Computed values

formula & symmetry & system & functional & remark & ΔE$_f$ [eV] \\
\hline
LaIrSbO & P4/nmm & neutral Ir-on-La antisite, 32-atom cell, from the pure elements & PET-MAD-S 1.6 (machine-learned potential) & - & 7.03 \\
Sc8As4S3 & C2/m & neutral As-on-S antisite (site 1 of 2), 30-atom cell, from the pure elements & HSE & doubtful: it includes the strain energy of another functional's geometry & 0.88 \\
Co$_5$Se$_8$ & I$\bar{4}$m2, no. 119 & neutral missing Se atom (3-fold site), 26-atom cell, Co-rich growth conditions & HSE & doubtful: it includes the strain energy of another functional's geometry & 1.60 \\
AlCu$_2$Pt & P4/mmm, no. 123 & neutral missing Al atom, 32-site supercell, all Δμ = 0 relative to the elemental phases & SevenNet-l3i5 (machine-learned potential) & - & 2.23 \\
Ba$_3$La$_3$MgSe$_8$ & R$\bar{3}$m, no. 166 & neutral missing La atom, 30-site supercell, all Δμ = 0 relative to the elemental phases & vdW-DF-cx & doubtful: it includes the strain energy of another functional's geometry & 4.97 \\
AuCuNi$_3$Sn$_2$ & P1, no. 1 & neutral Sn-on-Au antisite, 35-site supercell, all Δμ = 0 relative to the elemental phases & r2SCAN+SOC & doubtful: it includes the strain energy of another functional's geometry & -0.27 \\
GeO$_8$Si$_2$Sn & P2/m, no. 10 & neutral missing Ge atom, 48-site supercell, all Δμ = 0 relative to the elemental phases & MACE-MPA-0 (machine-learned potential) & - & 9.78 \\
Cd$_7$Se$_5$Te$_2$ & R3m, no. 160 & neutral Cd-on-Te antisite (site 2 of 2), 42-site supercell, all Δμ = 0 relative to the elemental phases & AM05 & doubtful: it includes the strain energy of another functional's geometry & 2.69 \\
wurtzite AlAs & - & neutral missing As atom, 48-atom cell, As-rich growth conditions & GGA-PBEsol & - & 4.00 \\
ordered PtS$_{0.25}$Se$_{1.75}$ & P3m1, no. 156 & neutral missing Se atom (site 4 of 7), 36-site supercell, all Δμ = 0 relative to the elemental phases & HSE06+D3(BJ) & doubtful: it includes the strain energy of another functional's geometry & 2.52 \\
ordered AlP$_{0.5}$As$_{0.5}$ & P$\bar{4}$m2, no. 115 & neutral missing As atom, 32-site supercell, all Δμ = 0 relative to the elemental phases & LDA & doubtful: it includes the strain energy of another functional's geometry & 3.92 \\
Au3Cu4InSn8 & P3m1 & neutral Cu vacancy (site 2 of 4), 48-atom cell, from the pure elements & r2SCAN+D3(BJ)-ATM & - & 0.36 \\
Al$_2$Cu$_9$Sc & C2/m, no. 12 & neutral Cu-on-Al antisite, 36-site supercell, all Δμ = 0 relative to the elemental phases & mBEEF & doubtful: it includes the strain energy of another functional's geometry & 0.94 \\
Ag5PS4Cl2 & Cm & neutral Ag vacancy (3-fold site), 36-atom cell, from the pure elements & MACE-MPA-0 (machine-learned potential) & - & 0.12 \\
Mn2FePd3Ni6 & Amm2 & neutral Mn-on-Pd antisite (next to 2 Fe, 2 Mn, 6 Ni and 2 Pd), 24-atom cell, from the pure elements & r2SCAN+rVV10 & doubtful: it includes the strain energy of another functional's geometry & 0.09 \\
GdCo2Si2 & I4/mmm & neutral Gd vacancy, 40-atom cell, from the pure elements & GGA-PBEsol & - & 4.72 \\